Simulation summary

Crystal  Case  Method  Remark  Energy relative to the bulk rutile (P42/mnm) phase without strain [meV per cation]  Energy of the equally strained crystal that it was cut from relative to the bulk rutile (P42/mnm) phase without strain [meV per cation]
freestanding anatase-phase (I41/amd) TiO$_2$ nanosheet with (001) faces and 6 cation layers  -2% in-plane biaxial strain, unpassivated  LDA on r²SCAN+rVV10 geometries  not checked against measurements; these methods wrongly put other TiO2 phases below rutile  325.3  -33.1